Simulation summary

Q: What does DFT-LDA give for the (100) surface of AlBAs2 [P-4m2] (9.1 Å film)?
A: The electron affinity is 4.74 eV.